We ran PBE0-D3(BJ)//ωB97X-D3(BJ) on the gas-phase dissociative ionization e⁻ + Sn(vinyl)2 → Sn(vinyl)⁺ + C2H3 + 2 e⁻ (remark: not checked against measurements) and found that its thermochemical threshold energy at 0 K is 9.46 eV.
We ran B2GP-PLYP-D3(BJ)//ωB97X-D3(BJ) on the gas-phase dissociative ionization e⁻ + WCpH → WH⁺ + Cp + 2 e⁻ (remark: not checked against measurements) and found that its thermochemical threshold energy at 0 K is 12.36 eV.
We ran r2SCAN-D4//ωB97X-D3(BJ) on the gas-phase dissociative electron attachment e⁻ + SnCl2(NEtMe) → SnCl2 + NEtMe⁻ (remark: not checked against measurements) and found that its thermochemical threshold energy at 0 K is 0.58 eV.
We ran PBE0-D3(BJ)//ωB97X-D3(BJ) on the gas-phase dissociative electron attachment e⁻ + SiMe(NH2) → SiMe + NH2⁻ (remark: not checked against measurements) and found that its thermochemical threshold energy at 0 K is 3.85 eV.